Computed values

According to DFT-r2SCAN, Ti5Hg4 [I4/mmm, #139] (remark: with spin-orbit coupling) has an energy relative to the most stable decomposition products of 63 meV per atom.
At the DFT-r2SCAN level, Be7HgPo6Te2 [C2, #5] (remark: with spin-orbit coupling) shows an energy relative to the most stable decomposition products of 31 meV per atom.
At the DFT-r2SCAN level, Ba5In3HfTa3O18 [P-1, #2] (remark: with spin-orbit coupling) shows an energy relative to the most stable decomposition products of 31 meV per atom.
According to DFT-r2SCAN, Th2SnO5 [P21/m, #11] has an energy relative to the most stable decomposition products of 39 meV per atom.
According to DFT-r2SCAN, Sr15Co2Sc2Ti6O35 [P-1, #2] has an energy relative to the most stable decomposition products of 11 meV per atom.
According to r²SCAN+rVV10, HgSn4Se4 [C2/m, #12] (remark: with spin-orbit coupling) has an energy relative to the most stable decomposition products of 53 meV per atom.
At the DFT-r2SCAN level, PtGe3O8 [P-421m] shows an energy relative to the most stable decomposition products of 2 meV per atom and a cohesive energy of 4.86 eV/atom.
At the DFT-r2SCAN level, BaGd7Sc8HO15 [Cm, #8] shows an energy relative to the most stable decomposition products of 157 meV per atom.